We ran PBE+D3(BJ) on In3B5N8 [P3m1, no. 156] and found that its atomic volume is 11.4 A^3/atom.